Computed values

crystal  symmetry  case  method  result
Cs2HOCl  -  (010)-oriented film, around 9 Å in thickness, indices relative to the ordered structure's axes  PBEsol  theoretical band-gap energy 3.33 eV
In4Sc4Y5(101)  I4/m, No. 87  8.8 Å slab  r2SCAN+D3(BJ)  surface energy 1.41 J/m2